Substitutional In on the Hf site (In_{Hf}) in HfO2 (Pca2_1) (μ_tot(q = -2) = 1 μB, μ_tot(q = -3) = 0 μB) was studied in HISS (remark: one charge is never the lowest (negative U); the same atoms are lower as another defect; such values missed their lab check), where its vertical photoionization energy (electron release from charge -3) equals 2.57 eV and its vertical emission energy if radiative (hole capture at charge -3) equals 4.40 eV. Within DD-r²SCAN, a P-site vacancy (V_{P}) in GaP (μ_tot(q = -1) = 0 μB, μ_tot(q = -2) = 1 μB) (remark: one charge is never the lowest (negative U); such values missed their lab check) is found to have a vertical photoionization energy (electron release from charge -2) of 0.61 eV, a vertical emission energy if radiative (hole capture at charge -2) of 1.75 eV and a vertical photoionization energy (hole release from charge -1) of 2.33 eV. Within HISS, an Al–O defect pair (Al_{Zn}–O_{i}) in InGaZnO4 (P2/m) (cation-ordered structure, total magnetic moment 1 μB for q = 0 and 0 μB for q = -1) (remark: one charge is never the lowest (negative U); such values missed their lab check) is found to have a vertical photoionization energy (electron release from charge -1) of 3.30 eV and a vertical emission energy if radiative (hole capture at charge -1) of 0.74 eV. A F–H defect pair (F_{O}–H_{i}) in α-Al2O3 (R-3c) (net magnetization 1 μB (q = -1), 0 μB (q = -2), metastable geometry for q = -1) was studied in HSE06 (remark: one charge is never the lowest (negative U); it has rearranged away from the named sites; such energies were too low in their lab check), where its vertical photoionization energy (electron release from charge -2) equals 3.16 eV and its vertical emission energy if radiative (hole capture at charge -2) equals 4.96 eV. Substitutional vanadium on the Si site in 3C-SiC (μ_tot(q = 0) = 1 μB, μ_tot(q = -1) = 2 μB) was studied in HSE06 (remark: such energies were too low in their lab check), where its vertical photoionization energy (electron release from charge -1) equals 0.53 eV and its vertical emission energy if radiative (hole capture at charge -1) equals 1.70 eV. A vacancy–H defect pair (V_{O}–H_{i}) in HfZrO4 (Pc) (1Hf+2Zr-coordinated O site (mean 2.11 Å), net spin polarization 0 μB in the +1 charge state and 1 μB in the 0 charge state) was studied in HISS (remark: one charge is never the lowest (negative U); such values missed their lab check), where its vertical photoionization energy (electron release from charge 0) equals 1.90 eV. Within HISS, interstitial Ta in wurtzite GaN (P63mc) (net spin 1 μB at charge +2 and 0 μB at charge +1, in a metastable form at charge +1) (remark: the same atoms are lower as another defect; a lower electronic state was found; such values missed their lab check) is found to have a vertical photoionization energy (electron release from charge +1) of 1.07 eV and a vertical emission energy if radiative (hole capture at charge +1) of 2.99 eV.